1. SrHg3Ga in I4mm, tetragonal, +1.5% uniaxial strain along [100], other dimensions held: r²SCAN (remark: without LO-TO splitting) highest Γ-point phonon frequency 167 1/cm